Simulation summary

r2SCAN + Landauer transport run on Ti-terminated rock-salt TiN(111) / MnP-type NiSi(010) junction, stack order bottom → top, 15:4 coincidence-lattice match, strained by at most 3%, twist angle 6° between consecutive crystals' close-packed rows (remark: this method missed its lab check on sharp joins of pure metals; an idealized interface) finished: RA product = 2.14 fΩ m², mode-averaged reflection probability of electrons injected from the bottom TiN electrode = 77.4 %, averaged electron reflection probability from the overlying NiSi side = 48.9 %, G/A (Landauer) = 0.2955 ×10¹⁵ S/m²
r2SCAN on r2SCAN+rVV10 geometries run on bare (111)-oriented rhodium surface, Si atom (bonded to 3 Cl and Si; one of 2 alike) of intact adsorbed Si2Cl6, surface coverage 1.01 nm⁻² (remark: at best metastable, as a reacted form is lower) finished: net Bader charge of the silicon atom in the ground state = 2.07 e, atoms-in-molecules (AIM) charge on Si with the core vacancy present and its charge counted = 1.01 e, increase in the adsorbate's Bader electron population with the core hole (an overestimate of the charge transfer) = 0.94
PBE0-D3(BJ)//ωB97X-D3(BJ) run on the gas-phase dissociation FeOF → FeO + F (remark: not checked against measurements; the double hybrid and the other functionals disagree; a ground state's spin is unsure) finished: 0 K bond dissociation energy = 4.90 eV
r2SCAN + transition-state theory run on interstitial H in loosely packed, low-density amorphous InGaZnO4 (5.53 g/cm³), N = 168 atoms, sample 1 (remark: a learned potential made the glass; not checked against measurements) finished: ratio of proton to deuteron diffusivity at 100 °C = 2.4, ratio of proton to deuteron diffusivity at 200 °C = 1.8, ratio of proton to deuteron diffusivity at 300 °C = 1.6, ratio of proton to deuteron diffusivity at 400 °C = 1.5
ωB97M(2)//PBE0-D3(BJ) run on gas-phase reaction InMe2(NHEt) → InHMe2 + HN=CHMe (remark: not checked against measurements) finished: ΔH‡_298K for a single step = 130.7 kJ mol⁻¹
r2SCAN+rVV10 run on bare W(110), reaction HfCp(NMe2)3 → C11H22HfN3* + H* (by C-H scission; HfCp(NMe2)3 = (cyclopentadienyl)tris(dimethylamido)hafnium) at a full inhibitor layer of HCOOH (bound by HCOOH → CHO2* + ½ H2; 7.4 per nm²), less one molecule per cell,, 1.48 nm² cell finished: q_Bader of the reacting W atom at the transition state = 0.19 e, q_Bader of the reacting C atom at the transition state = 0.58 e, q_Bader of the reacting H atom at the transition state = -0.32 e
HSE06 (partly with r2SCAN force constants) + T-matrix and Boltzmann transport run on 2H-AlN, point defect Se_N, defects of charge +1 at 1 × 10²⁰ cm⁻³, no scattering by free electrons or holes (remark: the same calculation in r2SCAN missed its lab check on dopants that give free carriers; the defect's scattering is probably a little low) finished: ⟨τph-def⁻¹⟩ at 2 THz (IFC perturbation only) = 0.19 ns⁻¹, ⟨τph-def⁻¹⟩ at 3 THz (IFC perturbation only) = 1.3 ns⁻¹, ⟨τph-def⁻¹⟩ at 4 THz (IFC perturbation only) = 6.8 ns⁻¹, ⟨τph-def⁻¹⟩ at 6 THz (IFC perturbation only) = 94 ns⁻¹, ⟨τph-def⁻¹⟩ at 8 THz (IFC perturbation only) = 110 ns⁻¹, ⟨τph-def⁻¹⟩ at 12 THz (IFC perturbation only) = 85 ns⁻¹
DD-RSH-CAM run on ordered Hf0.5Zr0.5O2 [No. 65], point defect Y_Hf (remark: a lower state may be missing; this method missed its lab check on levels) finished: photoluminescence linewidth at 300 K for recombination of a conduction-band electron with the defect in charge state 0 = 0.77 eV
scalar-relativistic r2SCAN run on an isolated pair of neutral Ni and Au atoms, lowest electronic state found, spin-unrestricted finished: net number of unpaired spins at a separation of 0.35 Å = 1, net number of unpaired spins at a separation of 0.4 Å = 1, net number of unpaired spins at a separation of 0.45 Å = 1, net number of unpaired spins at a separation of 0.5 Å = 1, net number of unpaired spins at a separation of 0.6 Å = 1, net number of unpaired spins at a separation of 0.7 Å = 1
transition-state theory on ωB97M-V//r2SCAN+rVV10 run on amorphous HfO2 with 6.7 OH per nm², reaction C3H9OSi* + H* → C3H10OSi at a full inhibitor layer of (diethylamino)trimethylsilane (bound by SiMe3(NEt2) + H* → SiC3H9* + C4H11N; 2.5 per nm²), 1.19 nm² cell (remark: r2SCAN+rVV10 missed its lab check on layers' densities and losses; one patch of a glass that a learned potential made; the loss may only thin the layer) finished: log10 of the net rate per site in s⁻¹ at 150 °C, for this reaction in the absence of competing ones = -4.1, log10 of the net rate per site in s⁻¹ at 250 °C, for this reaction in the absence of competing ones = 0.4, log10 of the net rate per site in s⁻¹ at 350 °C, for this reaction in the absence of competing ones = 3.3, log10 of the net rate per site in s⁻¹ at 450 °C, for this reaction in the absence of competing ones = 5.0
r²SCAN run on amorphous In-Ga-O (In:Ga = 1:5) containing one interstitial N2 molecule, total charge 0, nitrogen present as molecular N2, not bound to any metal atom (remark: a learned potential made the glass) finished: interatomic distance in the N–N bond = 1.097 Å, highest harmonic vibrational frequency of the defect atoms (host fixed) = 2348 1/cm, ⟨q_Bader⟩ of those N atoms = -0.07 e
r²SCAN run on TaN [No. 187], ruthenium diffusing by the vacancy mechanism, on the N sublattice, in a pair with one N vacancy (remark: not checked against measurements; may not be converged with the cell's size) finished: vacancy–solute binding energy, positive for attraction = 2.47 eV